Computed values

According to HSE06 hybrid DFT, BiSc(BO3)2 (R-3) has a calculated direct gap E<sub>g</sub>^dir of 5.34 eV.
According to r2SCAN meta-GGA, Ca<sub>3</sub>Ni<sub>2</sub>O<sub>7</sub> (Cmc2<sub>1</sub>) has a calculated direct gap E<sub>g</sub>^dir of 0.11 eV.